r²SCAN+rVV10 gives the etch step Cl2(g) → Cl (held as an anion, near the surface but with no covalent bond to it) + Cl (on the site's own Si and its neighbour Ge), with the surface's Si-Ge (the named bond) parted (the first reaction of Cl2 near the Si-Ge dimer bond of (*Ge)2(*GeCl)SiCl; Ge in place of three of the site's Si neighbours) on Cl-terminated Si(100)-(2×1), one Cl per dimer atom (surface area of 1.18 nm² per cell) a ZPVE correction to the activation barrier from the adsorbed state of -0.01 eV, a difference in zero-point vibrational energy between the transition state and the separated reactants of 0.00 eV, a ZPVE correction to the adsorption energy before reaction of 0.01 eV and a ΔZPE of reaction (separated reactants → product) of 0.03 eV.
r²SCAN+rVV10 gives the etch step NF3(g) → F (on 1 Al) + 2 F (each on 2 Al) + N (on 2 Al and 2 Ni) (NF3 breaking its N-F bond) on pristine NiAl(110) surface (surface area of 0.92 nm² per cell) a ZPVE correction to the activation barrier from the adsorbed state of -0.04 eV, a difference in zero-point vibrational energy between the transition state and the separated reactants of -0.04 eV, a ZPVE correction to the adsorption energy before reaction of 0 eV and a ΔZPE of reaction (separated reactants → product) of -0.01 eV.
r²SCAN+rVV10 predicts that the etch step (*O)3SiF + CF3(g) → (*O)2SiF• + *OCF3 (CF3• breaking the Si-O back bond, from the O side) on α-cristobalite SiO$_2$(101) at a surface fluorine density of 4.9 nm⁻² (surface area of 1.63 nm² per cell) has a ZPVE correction to the activation barrier from the adsorbed state of -0.04 eV, a difference in zero-point vibrational energy between the transition state and the separated reactants of -0.03 eV and a ZPVE correction to the adsorption energy before reaction of 0.01 eV.
r²SCAN+rVV10 predicts that the reaction N-SiH2I* + N → N-SiHI* + NH (hydrogen abstraction by a radical; following N-H* + SiH2I2 → N-SiH2I* + HI; the grafted Si is bonded to one NH of the surface) on β-Si3N4(0001) with 6.0 NH2 and 6.0 NH per nm² (1.50 nm² cell) has a ZPE(TS) − ZPE(adsorbed reactants) of -0.12 eV, a vibrational zero-point contribution to the saddle-point energy relative to the reactants at infinite separation of -0.10 eV and a ΔZPE (separated reactants → separated products) of -0.05 eV.
r²SCAN+rVV10 gives the reaction O-InMe2* + H2O → O-InMe(OH)* + CH4 (co-reactant's ligand exchange; following O-H* + InMe3 → O-InMe2* + CH4; the grafted In is bonded to one O and one OH of the surface) on hydroxylated (111) surface of bixbyite-type In$_2$O$_3$, bearing 3.4 bridging OH groups per square nanometre (A = 1.78 nm² per surface cell) a difference in zero-point energy between the transition state and the adsorbed state of -0.16 eV, a change in the transition-state energy on including ZPE, versus separated reactants of -0.04 eV, a change in zero-point energy on adsorption, before reaction of 0.12 eV and a ΔZPE of reaction (separated reactants → separated products) of 0.03 eV.
r²SCAN+rVV10 gives the etch step *RuO + *O → RuO2(g) (the Ru is an adatom, and takes O from the terrace) on Ru(0001) whose terrace holds 8.9 O atoms per nm² (surface area of 1.01 nm² per cell) a ΔZPE of the barrier of -0.03 eV.
r²SCAN+rVV10 predicts that the etch step (*Si)2SiF2 + HF(g) → (*Si)SiF3 + *SiH (HF breaking the Si-Si back bond; once the site has reacted with 1 F2) on fluorine-passivated Si$_{0.5}$Ge$_{0.5}$(100)-2×1 surface with a single F bonded to every dimer atom (Si site with initial bond lengths Si–F 1.59 and 1.59 Å, Si–Si 2.33 and 2.34 Å, cleavage of the 2.34 Å bond, 1.22 nm² surface cell) (remark: one random arrangement of the alloy) has a change in zero-point energy from the adsorbed reactant to the transition state of -0.11 eV, a transition-state ZPVE relative to that of the separated reactants of -0.04 eV, a change in zero-point energy upon adsorption, before reaction of 0.07 eV and a ΔZPE of reaction, from isolated reactants to product of 0.04 eV.
r²SCAN+rVV10 gives the etch step *Hf + *OH + HI(g) → *Hf-I + H2O(g) (HI turning OH into H2O) on aminated monoclinic HfO2(001), with 3.8 bridging NH2 and 3.8 bridging OH per nm² (1.06 nm² cell) (remark: the surface is metastable, as it has a lower form) a ZPVE correction to the activation barrier from the adsorbed state of -0.03 eV, a difference in zero-point vibrational energy between the transition state and the separated reactants of 0.00 eV and a ZPVE correction to the adsorption energy before reaction of 0.03 eV.